Computed values

Crystal, Symmetry, Method, Lowest ω_opt(Γ) (< 0 if imaginary) [cm-1]
La-Sc-Hf compound La₂ScHf, Pmm2, PET-OMat-S (machine-learned potential), 18.36